{"formula": "N1 Pt1 Sc1 Ti2", "sg": "I4/mcm, #140", "xc": "r2SCAN", "absorption cross section per unit volume of a small sphere in water from 400 to 700 nm [μm²/μm³]": 15, "absorption cross section per unit volume of a small sphere in water from 700 to 1350 nm [μm²/μm³]": 4.0}